First-principles data

According to RPBE on r2SCAN+rVV10 geometries, free-standing h-BN monolayer with one B vacancy and one Li adatom, at 4% biaxial tensile strain (remark: the same calculation in r2SCAN+rVV10 missed its lab check) has an adsorption energy at the most stable site, relative to the isolated atom (positive = bound) of 4.81 eV, a transition-state energy for penetration relative to the free atom of -3.82 eV, a lowest-energy-site energy with respect to an adatom on the pristine monolayer of -4.87 eV and a transition-state energy for passing through the sheet, relative to an adatom on the pristine sheet of -3.87 eV.
According to r2SCAN, the Ti-C pair (Ti on Rh's site and interstitial C) in Rh (Fm-3m) (108-site supercell, 3.36 Å apart, sharing 3 host neighbours, C beside 6 Rh) (remark: not checked against measurements) has an E_bind (> 0 attractive, < 0 repulsive) of 0.086 eV.
At the HSE06+rVV10 on r2SCAN+rVV10 geometries level, one Sr atom on substrate-free monolayer 1H-MoS2 with an isolated O_S point defect in the top S sublayer (remark: the same calculation in r2SCAN+rVV10 missed its lab check; may not be converged) shows an adsorption energy at the most stable site, relative to the isolated atom (positive = bound) of 2.65 eV, a transition-state energy for penetration relative to the free atom of 4.91 eV, a lowest-energy-site energy with respect to an adatom on the pristine monolayer of -1.07 eV and a transition-state energy for passing through the sheet, relative to an adatom on the pristine sheet of 6.49 eV.
At the r2SCAN level, the N-N pair (interstitial N) in Mo (Im-3m) (108-site supercell, 3.07 Å apart, sharing 2 host neighbours, each N beside 6 Mo) (remark: not checked against measurements; the interaction reaches far, so further shells and periodic images may matter) shows an E_bind (> 0 attractive, < 0 repulsive) of 0.218 eV.
According to RPBE-D3(0) on r2SCAN+rVV10 geometries, one Cl atom on free-standing graphene with a divacancy whose 4 rim atoms are replaced by N and O in turn (remark: barely checked against measurements) has an Eb (most stable site, vs. free atom, positive when bound) of 1.32 eV, a deepest-site energy referenced to half the gas-phase Cl2 energy, negative if favorable of -0.02 eV and a relative stability vs an adatom on the pristine sheet at the deepest site (negative = more stable) of -0.33 eV.
At the rev-vdW-DF2 on r2SCAN+rVV10 geometries level, V adatom on free-standing 1L 1H-MoTe2 with one top-face Te atom exchanged for O (remark: the same calculation in r2SCAN+rVV10 missed its lab check) shows an adsorption energy at the most stable site, relative to the isolated atom (positive = bound) of 4.12 eV, a transition-state energy for penetration relative to the free atom of -1.45 eV, a lowest-energy-site energy with respect to an adatom on the pristine monolayer of -2.11 eV and a transition-state energy for passing through the sheet, relative to an adatom on the pristine sheet of 0.56 eV.
At the HSE06+rVV10 on r2SCAN+rVV10 geometries level, one Mg atom on free-standing monolayer 1H-MoTe2 with one Mo vacancy (remark: the same calculation in r2SCAN+rVV10 missed its lab check) shows an adsorption energy at the most stable site, relative to the isolated atom (positive = bound) of 3.62 eV, a transition-state energy for penetration relative to the free atom of -3.62 eV, a lowest-energy-site energy with respect to an adatom on the pristine monolayer of -3.24 eV and a transition-state energy for passing through the sheet, relative to an adatom on the pristine sheet of -3.24 eV.
According to PBEsol on rescaled r2SCAN geometries, the substitutional-interstitial Ta-N pair (Ta on the Ru site) in ruthenium (Ru) (P6_3/mmc, hexagonal) (96-site supercell, pair separation 2.05 Å, 4 common host neighbors, N coordinated by 5 Ru) (remark: not checked against measurements) has an E_bind (> 0 attractive, < 0 repulsive) of 0.565 eV.
According to HSE06-D3(BJ) on r2SCAN+rVV10 geometries, one P atom on free-standing monolayer 1H-MoS2 with two S vacancies, one in each face and as close as they can be (remark: barely checked against measurements) has an Eb (most stable site, vs. free atom, positive when bound) of 5.23 eV and a relative stability vs an adatom on the pristine sheet at the deepest site (negative = more stable) of -4.35 eV.
At the RPBE-D3(0) on r2SCAN+rVV10 geometries level, one hydrogen atom on free-standing single-layer hexagonal BN containing a single boron vacancy (remark: barely checked against measurements) shows an Eb (most stable site, vs. free atom, positive when bound) of 4.90 eV, a deepest-site energy referenced to half the gas-phase H2 energy, negative if favorable of -2.62 eV and a relative stability vs an adatom on the pristine sheet at the deepest site (negative = more stable) of -4.85 eV.
According to r2SCAN, interstitial O paired with V substituting for Cu in copper (Cu) (Fm-3m, cubic) (108-site supercell, pair separation 1.76 Å, 3 common host neighbors, O coordinated by 3 Cu) (remark: not checked against measurements) has an E_bind (> 0 attractive, < 0 repulsive) of 0.718 eV.
According to RPBE on r2SCAN+rVV10 geometries, single indium atom on free-standing graphene with a C monovacancy under a 4% biaxial tensile strain (remark: the same calculation in r2SCAN+rVV10 missed its lab check) has an adsorption energy at the most stable site, relative to the isolated atom (positive = bound) of 2.38 eV, a transition-state energy for penetration relative to the free atom of -0.39 eV, a lowest-energy-site energy with respect to an adatom on the pristine monolayer of -1.65 eV and a transition-state energy for passing through the sheet, relative to an adatom on the pristine sheet of 0.33 eV.